Calculated properties

Crystal, Symmetry, System, measured, Theory, Remark, Result
orthorhombic In₂Ga₂SeTe₃, Fmm2, +1.5% isotropic strain within the (100) plane, -, r2SCAN, -, cell parameter a 7.028 Å; b 11.93 Å; c-axis lattice parameter 11.81 Å; volumetric mass density 5.575 g/cm³; average nearest-neighbor distance 2.852 Å; distance from indium to the closest atom in its first coordination shell 2.607 Å
trigonal RhRu₂, P3̄m1, -, -, PBE, -, volume 14 Å³ per atom
Al2O3, R-3, -, "Al2O3 (α, R-3c): band gap = 8.8 eV (300 K)", PBEsol, -, calculated E_g (direct) 5.730 eV
tetragonal In₂AsP, P4̄m2, -, -, PBEsol, -, volume 27 Å³ per atom
tetragonal KYCo₂O₆, P4/mmm, -, -, AM05, -, calculated band gap 0.0 eV
monoclinic Sc₃InAlN₅, C2/m, -, -, PBE, doubtful, harmonic average of the effective mass of holes over crystal directions 0.474 m0
Ga₂SeS, -, "two-dimensional structure, isotropic in-plane strain of -1%", -, HSE03, -, calculated band gap 3.0 eV
FePd, R-3m, -, -, MEAM (force field), -, arithmetic mean of the Voigt and Reuss shear moduli 47.56 GPa; Young's modulus E in the Hill approximation 130.5 GPa; c11 292.7 GPa; c12 161.6 GPa; c13 114.6 GPa; c33 203.0 GPa
CrFePtNi, P4mm, -, -, PBEsol, -, total magnetic moment per atom 0.9 Bohr magnetons per atom
orthorhombic MgMnSeTe, Pmm2, -, -, PET-OMat-S (machine-learned potential), not the ground state, arithmetic mean of the Voigt and Reuss shear moduli 12.41 GPa; Young's modulus E in the Hill approximation 33.82 GPa; Poisson's ratio (Voigt–Reuss–Hill average) 0.362; polycrystalline P-wave velocity 3.783 km s⁻¹; polycrystalline shear wave velocity 1.757 km s⁻¹; θ_D from the mean sound velocity 190.7 K
orthorhombic Ge₇Si, Pmn2₁, -, -, PBEsol, -, calculated band gap 0.0 eV
hexagonal ZnS, P6₃mc, -0.8% isotropic strain within the (0001) plane, -, r2SCAN, -, "E_strained − E_unstrained 1.319 meV atom⁻¹; average in-plane normal stress (+ tensile, − compressive) -1.264 GPa"